First-principles data

Crystal  Case  Functional  Substitutional energy [eV]
Sn$_3$S$_2$Se$_4$  Ga substitutional on Sn (next to 3 S and 3 Se) in a sheet, 1 out of 9  GGA-PBE  0.65